DFT results

When Ti$_2$Si$_3$C$_5$ (P3m1) is calculated with OFR2, the ΔE$_f$ is -0.21 eV/atom.
We ran DFT-PBEsol on MgCuNi$_2$C (P4/mmm) and found that its ΔE$_f$ is -0.05 eV/atom.